Calculated properties

[r2SCAN] monoclinic Mg-Zn compound Mg3Zn2 [C2/m], Cu-for-Zn substitution, 1 of 12 replaced: lattice constant a = 8.948 Å, lattice constant b = 5.497 Å, lattice constant c = 4.421 Å, mean distance from the doped site to its 10 nearest neighbours = 2.756 Å, change in volume per atom = -0.737 %